First-principles data

## β-cristobalite SiO2 in I-42d, #122, V(Si)^{0}, 24-atom simulation cell
DFT (r2SCAN) results
average outward breathing displacement of the defect's nearest neighbours: 0.104 Å
maximum displacement of a host atom from its unrelaxed position: 0.211 Å

## hexagonal WMo3S8 in P-6m2, #187, W(Mo)^{0} (site 2 of 2), 48-atom simulation cell
PBE+D3(BJ) results
average outward breathing displacement of the defect's nearest neighbours: 0.002 Å
maximum displacement of a host atom from its unrelaxed position: 0.005 Å

## tetragonal Cu2NF in P-4m2, #115, V(F)^{0}, 32-atom simulation cell
DFT-PBE results
average outward breathing displacement of the defect's nearest neighbours: -0.044 Å
maximum displacement of a host atom from its unrelaxed position: 0.206 Å

## monoclinic MoTe2 in P21/m, #11, V(Mo)^{0} (site 1 of 2), 24-atom simulation cell
r2SCAN+D3(BJ) results
average outward breathing displacement of the defect's nearest neighbours: 0.060 Å
maximum displacement of a host atom from its unrelaxed position: 0.795 Å

## orthorhombic KNbO3 in Amm2, #38, V(K)^{0}, 30-atom simulation cell
DFT (r2SCAN) results
average outward breathing displacement of the defect's nearest neighbours: 0.028 Å
maximum displacement of a host atom from its unrelaxed position: 0.046 Å

## orthorhombic WMo2Si6 in C222, #21, V(Mo)^{0}, 36-atom simulation cell
DFT (r2SCAN) results
average outward breathing displacement of the defect's nearest neighbours: -0.070 Å
maximum displacement of a host atom from its unrelaxed position: 0.111 Å

## rhombohedral HfNbCN in R3m, #160, V(C)^{0}, 28-atom simulation cell
DFT (r2SCAN) results
average outward breathing displacement of the defect's nearest neighbours: 0.092 Å
maximum displacement of a host atom from its unrelaxed position: 0.097 Å

## monoclinic Mg5Cd2O7 in C2/m, #12, V(O)^{0} (site 4 of 4), 42-atom simulation cell
DFT-PBEsol results
average outward breathing displacement of the defect's nearest neighbours: -0.078 Å
maximum displacement of a host atom from its unrelaxed position: 0.731 Å

## hexagonal TiAs in P63/mmc, #194, V(As)^{0} (site 1 of 2), 32-atom simulation cell
DFT-PBEsol results
average outward breathing displacement of the defect's nearest neighbours: -0.021 Å
maximum displacement of a host atom from its unrelaxed position: 0.068 Å

## rhombohedral IrCoSi4 in R-3m, #166, Si(Co)^{0}, 24-atom simulation cell
DFT-PBEsol results
average outward breathing displacement of the defect's nearest neighbours: 0.161 Å
maximum displacement of a host atom from its unrelaxed position: 0.169 Å

## tetragonal LaZnSbO in P4/nmm, #129, V(Sb)^{0}, 32-atom simulation cell
DFT (r2SCAN) results
average outward breathing displacement of the defect's nearest neighbours: -0.336 Å
maximum displacement of a host atom from its unrelaxed position: 0.337 Å

## rhombohedral PdAu in R-3m, #166, V(Au)^{0}, 32-atom simulation cell
DFT-PBE results
average outward breathing displacement of the defect's nearest neighbours: -0.050 Å
maximum displacement of a host atom from its unrelaxed position: 0.074 Å

## tetragonal HfC in I4/mmm, #139, V(Hf)^{0}, biaxially strained by -0.8% in the (001) plane, cell of 32 atoms
DFT-PBE results
average outward breathing displacement of the defect's nearest neighbours: 0.090 Å
maximum displacement of a host atom from its unrelaxed position: 0.101 Å

## rhombohedral MgZnO2 in R-3m, #166, Mg(Zn)^{0}, in-plane biaxial strain of -1.5%, (0001) orientation (pseudocubic {111}), 28-atom simulation cell
DFT-PBEsol results
average outward breathing displacement of the defect's nearest neighbours: -0.021 Å
maximum displacement of a host atom from its unrelaxed position: 0.022 Å

## rhombohedral MgZn4S4Se in R3m, #160, V(S)^{0} (site 1 of 4), 30-atom simulation cell
DFT (r2SCAN) results
average outward breathing displacement of the defect's nearest neighbours: -0.305 Å
maximum displacement of a host atom from its unrelaxed position: 0.565 Å

## In4Sb3As in P-43m, neutral As-on-In antisite, 32-atom cell
DFT-PBE results
average outward breathing displacement of the defect's nearest neighbours: -0.048 Å
maximum displacement of a host atom from its unrelaxed position: 0.083 Å